electron-induced heterolytic cleavage MnH(CO)₅ → Mn(CO)₅⁺ + H⁻ in the gas phase by B2GP-PLYP-D3(BJ)//ωB97X-D3(BJ) (remark: not checked against measurements) → thermodynamic threshold energy at 0 K 10.52 eV
H-passivated Ge(100)-(2×1), each dimer atom bonded to one H, reaction Ge-H* + Hf(NEtMe)4 → Ge-Hf(NEtMe)3* + HNEtMe (ligand exchange on a hydrogen-ended surface), 1.28 nm² surface cell by RPBE//r2SCAN+rVV10 (remark: not checked against measurements; a lower path may exist) → activation energy with respect to the adsorbed reactant 0.29 eV, transition-state energy relative to the separated reactants 0.96 eV, activation energy of the reverse reaction starting from the adsorbed products -0.21 eV, overall kinetic barrier for reaction and desorption (largest cumulative climb between any state and a later one) 1.18 eV
clean (1̄11)-oriented monoclinic HfO₂ surface, surface Hf atom (bonded to 6 O, and to F of the adsorbate; 0.8 Å below the adsorbate-free surface's top heavy atom) beside intact adsorbed MoF6, adsorbate coverage of 0.76 per nm² by r2SCAN ΔSCF on r2SCAN+rVV10 geometries (remark: its lab check passed, but had no case like this; at best metastable, as a reacted form is lower; less sure for a transition metal in a compound) → Hf 4f7/2 binding energy shift relative to the substrate peak -0.05 eV, initial-state contribution to the substrate-referenced hafnium 4f7/2 binding-energy shift -0.24 eV, relaxation contribution to the Hf 4f7/2 chemical shift with respect to the substrate peak 0.19 eV
SiO₂ glass, one He atom, bottleneck geometry for a single cell: centre to nearest atom of the empty glass 2.31 Å, ring composition 6 Si and 6 O, shortest guest–glass separation He···O 2.47 Å by PBE0-D3(BJ) on r2SCAN+rVV10 geometries (remark: not checked against measurements; a learned potential made the glass) → permeation barrier (highest point on the lowest-barrier path through the glass, relative to the free gas) 0.15 eV, E_TS − E_min for diffusion (TS: highest point of the easiest path through the glass, min: lowest-energy site) 0.21 eV
carbon interstitial at the Σ75 asymmetric grain boundary (3 4̄ 0)/(2 1̄1 10) in face-centered cubic iridium, misorientation angle 52.2°, site 2 of 160, sorted from most to least stable with an ML potential, 0.9 solute atoms nm⁻² by r2SCAN + Landauer transport (remark: this method missed its lab check on pure metals' clean boundaries) → segregation-induced change in GB specific resistance 0.018 fΩ m², AR 0.605 fΩ m², mean probability of electron backscattering into the (3 4̄ 0) grain for incidence from that grain 55.4 %, mean probability of electron backscattering into the (2 1̄1 10) grain for incidence from that grain 54.7 %, Landauer conductance per unit area 0.9101 ×10¹⁵ S/m²
elementary step Mo(NH)(CO)₄* → Mo(CO)₄* + NH* on the Mo/N termination of β-Mo₂N(001) by harmonic transition-state theory on r2SCAN+rVV10//rev-vdW-DF2 (remark: the same calculation in rev-vdW-DF2 missed its lab check on barriers; a bond is so stretched that an adsorbate may be little more than its pieces; a ligand is bound by another atom than usual) → log10 of the backward rate constant in site⁻¹ s⁻¹ at 300 °C and unit coverages 6.7
amorphous phase of In-Ga-Zn-O with 1:3:6 cation stoichiometry, Ga atom (bonded to 4 O; 3.89 Å from the defect) at interstitial H (charge -1; as a hydroxyl; nearest metals Zn at 2.3 Å, Zn at 2.4 Å, Ga at 2.4 Å, Zn at 2.7 Å and Zn at 2.9 Å) by r²SCAN (remark: not checked against measurements; a learned potential made the glass; metals trap two of the electrons, and in HSE06 such forms are almost never as stable as charge +1; without the cell's charged background, about 0.2 eV higher per unit of positive charge; with the core hole its sign may differ) → initial-state Ga 1s binding energy relative to the average for gallium in the defect-free film 0.16 eV, initial-state chemical shift of the Ga 1s XPS binding energy from the same atom's defect-free value -0.12 eV
Lu,Ta-codoped polar orthorhombic Hf₀.₅Zr₀.₅O₂ (Pca2₁) with 6.25% Lu and 6.25% Ta on the cation sites, 0 GPa, Hf₁₄Zr₁₄Lu₂Ta₂O₆₄ quasirandom supercell, single configuration, single domain, 1-axis on the long axis, 3-axis on the polarization vector as defined from cubic fluorite by GGA-PBEsol (remark: not checked against measurements) → elastic constant C44 85 GPa, elastic constant C55 87 GPa, elastic constant C66 125 GPa
an isolated pair of neutral Be and Pt atoms, lowest electronic state found, classical scattering by the repulsive part of the potential, by centre-of-mass energy by scalar-relativistic Hartree-Fock (remark: not checked against measurements) → diffusion cross section at 100 eV 2.44 Å², diffusion cross section at 300 eV 1.38 Å², diffusion cross section at 1000 eV 0.645 Å², diffusion cross section at 3000 eV 0.286 Å²
bare anatase TiO2(101), surface O atom (bonded to Ti, and to Mo of the adsorbate; 0.3 Å above the adsorbate-free surface's top heavy atom) beside reacted MoF6 (split into F5Mo (on O and Ti) and F (on Ti)), coverage 0.86 per nm² by r2SCAN ΔSCF on r2SCAN+rVV10 geometries (remark: its lab check passed, but had no case like this; other products may be lower; less sure, as electrons probably drifted into a level that the hole pulls down) → BE(O 1s) relative to E_vac of the surface prior to adsorption (single-line experimental calibration) 537.39 eV, O 1s binding energy shift relative to the substrate peak 1.81 eV, relaxation contribution to the O 1s chemical shift with respect to the substrate peak 0.43 eV
loss of neutral C₂H₄ from TaCl₅(C₂H₄)⁻ to form TaCl₅⁻ in the gas phase by ωB97M-V//ωB97X-D3(BJ) (remark: not checked against measurements) → fragmentation energy at 0 K 0.42 eV
the gas-phase dissociation ZnEt(OMe)⁻ → Zn(OMe)⁻ + C2H5 by ωB97M-V//ωB97X-D3(BJ) (remark: not checked against measurements; the ion is at best metastable) → fragmentation energy at 0 K 1.13 eV